1. Sb₄S₃SeTe₂ [R3m]: r2SCAN+D3(BJ) bulk elastic modulus 36 GPa
2. Mg₂La₃Ag [P4/mmm], Au replacing Ag, 1 in 4: WC (remark: doubtful: it includes the strain energy of another functional's geometry) substitutional energy -1.00 eV
3. Au₂In [I4/mmm], Cu replacing Au, 1 in 18: r2SCAN+rVV10 N(E) within ~0.4 eV of EF 0.310 states/eV per atom
4. ZrSSe [Pm], Nb replacing Zr (next to 4 S and 2 Se), 1 in 8: HSE06+D3(BJ) calculated E_gap (HOMO-LUMO) 0.000 eV
5. ScHf₃Al₈ [Cm], Ga replacing Al (site 2 of 4), 1 in 24: TASK N(E) within ~0.4 eV of EF 0.295 states/eV per atom
6. AgInTe₂ [Pna2₁], Pb replacing In, 1 in 8: TM total spin moment per cell 0.925 μ_B, highest spin moment of any atom 0.103 μ_B
7. Li₄Tl₂ICl₅ [I4̄2m]: HISS modulus of rigidity (Hill average) 8.15 GPa, aggregate Young's modulus Y (VRH) 21.67 GPa, highest Γ-point phonon frequency of the simulation cell 425.1 cm⁻¹, Li₂TlI₃–Li₂TlCl₃ mixing energy (P4̄m2 endmembers as reference) 30.11 meV atom⁻¹, Poisson's ratio from the Hill-averaged bulk and shear moduli 0.329, speed of sound (longitudinal, polycrystalline) 2.799 km s⁻¹
8. V₅Al₃ [I4/mmm], (100) face, 7.3 Å film: PET-OMAD-S (machine-learned potential) surface energy 2.02 J/m²